Computed values

Q: What does HSE06 hybrid DFT give for the B$_\text{Si}$-Sc$_\text{Si}$ complex in 4H-SiC (energetically preferred configuration in each charge state) (remark: the pair may not be bound; not checked against measurements)?
A: The lowest of the three principal elastic dipole components, charge -2, Fermi level pinned to the VBM (positive = lattice dilation) is 4.8 eV, the P$_2$ (principal elastic dipole components ordered P$_1$ ≤ P$_2$ ≤ P$_3$, positive = expansive), q = -2, E$_F$ = E$_{VBM}$ is 4.9 eV and the maximum eigenvalue of the elastic dipole tensor P$_{ij}$ for q = -2 and E$_F$ = E$_{VBM}$ (positive = expansive) is 6.5 eV.

Q: What does PBEsol ΔSCF on r2SCAN+rVV10 geometries give for an N atom (in C2H6GaN; bonded to 2 C and Ga; accepting an H bond from O) of the adsorbed product of the step O-Ga(NMe2)2* + H → O-Ga(NMe2)* + HNMe2 (earlier: Ga(NMe2)3 monomer binds at O-H and loses NMe2 as HNMe2) on α-cristobalite SiO$_2$(101) surface with 4.9 single silanol groups per nm² (areal coverage of 0.61 per square nanometer) (remark: not checked against measurements; the product may have lower forms)?
A: The core-level N 1s binding-energy shift (relative to N bonded to 2 C and Ga in gaseous Ga(NMe2)3) is 0.50 eV.